DFT results

compound  space group  functional  enthalpy of formation [eV atom⁻¹]
LiYO2  R-3m  r2SCAN  -3.1